DFT results

Task: estimate the r²SCAN result for YPd2Tl [Fm-3m, #225].
Answer: crystallographic density Dx 10.70 g/cm³, energy above the convex hull of competing phases 26 meV atom⁻¹, cohesive energy 4.29 eV atom⁻¹ and DOS(EF) 0.47 per eV per atom

Q: What does r²SCAN give for Al2S3 [R-3c]?
A: The net magnetization is 0.00 μB per atom.

Q: What does HSE06 give for KMoO3 [Pm-3m]?
A: The net magnetization is 0.03 μB per atom.

Q: What does HSE06 give for SrCd2I6 [P-3m1, #164]?
A: The calculated energy gap is 3.44 eV.

Task: estimate the HSE06 result for α-PbO2-type germanium dioxide.
Answer: net magnetization 0.00 μB per atom

Q: What does PBE+D3 give for carbon tetrachloride [I-42m, #121]?
A: The E_f is -0.27 eV atom⁻¹.

Task: estimate the r²SCAN result for GdMnB2 [Pnma, #62].
Answer: G 105 GPa and Young's modulus of elasticity 244 GPa

Task: estimate the vdW-DF-cx result for LiPt2Se3 [P-3m1, #164].
Answer: net magnetization 0.00 μB per atom

Q: What does r2SCAN+rVV10 give for Tl2Mn3S4 [Ibam]?
A: The maximum local magnetic moment is 4.03 μB, the net magnetization is 0.00 T and the energy gain of the FM state over the most stable alternative spin configuration is -335 meV per magnetic atom.

Q: What does HSE06 give for Nd2(O2)3 [R-3c, #167] (remark: 4f levels left out)?
A: The calculated energy gap is 5.67 eV.

Task: estimate the HSE06 result for CsNaThF6 [F-43m, #216].
Answer: V/N 21.7 Å^3/atom

Q: What does r²SCAN give for Zr2Cu3Be14 [R32, #155]?
A: The V/N is 10.1 Å^3/atom.